According to LDA on r2SCAN geometries, slip by 1/3[-1-123] on (11-22) in indium phosphide [P63mc] (interlayer distance across the slip plane: 1.33 Å) (remark: not checked against measurements) has a γ_usf, relaxed parallel as well as perpendicular to the slip plane of 1547 mJ/m².
At the B2GP-PLYP-D3(BJ)//ωB97X-D3(BJ) level, the gas-phase dissociative ionization e⁻ + MoO2(OMe) → MoO2⁺ + OCH3 + 2 e⁻ (remark: not checked against measurements; spin-contaminated) shows a thermochemical threshold E_th(0 K) of 13.15 eV.